Simulation summary

α-cristobalite SiO2(101) with 4.9 single silanols per nm², band of the skeletal bend at CH bonded to two C and Hf (the lower in wavenumber of 2 such; 4 modes per cell) at the reacting site after the step O-H* + HfCp2Cl2 → O-Hf(C5H5)2Cl* + HCl, 1.6 nm² cell by r2SCAN+rVV10 (remark: not checked against measurements; the product may have lower forms) => integrated IR absorption intensity per cell, polarised along the surface normal 0.5 km/mol